{"compound": "the transition state of the gas-phase protolysis TaI5 + PH3 → Ta(PH2)I4 + HI", "system": "singlet path", "method": "ωB97X-D3(BJ)", "Ta-I distance (breaking bond) [Å]": 3.53, "Ta-I Mayer bond order (breaking bond)": 0.29, "H-P distance (breaking bond) [Å]": 2.28, "H-P Mayer bond order (breaking bond)": 0.07, "Ta-P distance (forming bond) [Å]": 2.47, "Ta-P Mayer bond order (forming bond)": 1.18}
{"compound": "intermediate of the gas-phase protolysis TaI5 + (CH3)2NNH2 → Ta(CH3N(CH3)NH)I4 + HI", "system": "singlet, whose only reacting bonds are the old H-N and the new Ta-N", "method": "ωB97X-D3(BJ)", "Ta-I distance (bond that the reaction breaks) [Å]": 4.87, "Ta-I Mayer bond order (bond that the reaction breaks)": 0.06, "H-N distance (bond that the reaction breaks) [Å]": 1.10, "H-N Mayer bond order (bond that the reaction breaks)": 0.66, "Ta-N distance (bond that the reaction forms) [Å]": 2.17, "Ta-N Mayer bond order (bond that the reaction forms)": 1.15}